{"compound": "NbV2Ir3", "space_group": "P4/mmm", "method": "r2SCAN", "density of states at the Fermi level with spin-orbit coupling [per eV per atom]": 0.78, "spin-orbit-corrected cohesive energy E_coh [eV per atom]": 6.37}
{"compound": "Ra2ZnIrO6", "space_group": "Fm-3m", "method": "r2SCAN", "nearest-neighbour Ir–O distance [Å]": 1.95, "nearest-neighbour Zn–O distance [Å]": 2.15, "nearest-neighbour Ra–O distance [Å]": 2.91}
{"compound": "Ba2AgZn2", "space_group": "Amm2", "method": "r2SCAN", "average atomic basin volume of barium from Bader analysis [Å3]": 30.4, "average atomic basin volume of silver from Bader analysis [Å3]": 30.7, "average atomic basin volume of zinc from Bader analysis [Å3]": 31.9}
{"compound": "YPtGa6", "space_group": "P4/mmm", "method": "r2SCAN", "enthalpy of formation [eV per atom]": -0.53}
{"compound": "ThAgAsO", "space_group": "P4/nmm", "method": "r2SCAN", "electron band mass [m₀]": 0.23}
{"compound": "AcOsSi2", "space_group": "P21/m", "method": "r2SCAN", "ε2 at 0.5 eV excluding the intraband (Drude) term": 27, "ε2 at 0.75 eV excluding the intraband (Drude) term": 24, "ε2 at 1 eV excluding the intraband (Drude) term": 19, "ε2 at 1.25 eV excluding the intraband (Drude) term": 16, "ε2 at 1.5 eV excluding the intraband (Drude) term": 17, "ε2 at 2 eV excluding the intraband (Drude) term": 15}
{"compound": "K3LaTe2O9", "space_group": "P63/mmc", "method": "r2SCAN", "energy separation ΔE to the next valence band [eV]": 0.00}
{"compound": "Ca2LaZn4", "space_group": "Immm", "method": "r2SCAN", "Drude plasma energy ħΩ_p [eV]": 3.61, "vF,rms [×10⁵ m/s]": 4.15, "ρ0 × λ [×10⁻¹⁶ Ω m²]": 16.8, "minimum plasma energy ħω_p [eV]": 2.58, "plasma frequency along the direction where it is highest [eV]": 4.52, "resistivity–mean free path product along the best axis [×10⁻¹⁶ Ω m²]": 11.1}
{"compound": "KCu2UBr8", "space_group": "P-1", "method": "HSE06", "computed minimum direct band gap [eV]": 0.19}
{"compound": "Sr2CaSnS4", "space_group": "P2/m", "method": "r2SCAN+rVV10 shifted to the HSE06 gap", "RI (long-wavelength limit)": 2.44, "ε_inf": 5.94, "real refractive index (589 nm)": 2.62, "birefringence Δn at long wavelengths": 0.030, "optical anisotropy Δn (589 nm)": 0.037, "direct absorption onset at α = 1 μm⁻¹ [eV]": 2.76}
{"compound": "YInTeO6", "space_group": "P312", "method": "HSE06", "computed minimum direct band gap [eV]": 4.83, "computed band-gap energy (incl. SOC) [eV]": 4.63, "computed Eg^dir (with SOC) [eV]": 4.83}
{"compound": "Sr2PdPtGa4", "space_group": "Amm2", "method": "r2SCAN", "reflectivity at 450 nm [%]": 43, "reflectivity at 550 nm [%]": 53, "reflectivity at 633 nm [%]": 63, "reflectivity at 650 nm [%]": 64}